Computed values

formula	symmetry	functional	energy of mixing from Hf2N2O and Zr2N2O in the I4/mmm structure [meV/atom]
Hf5Zr3N8O4	Imm2	HSE06 hybrid DFT	0.530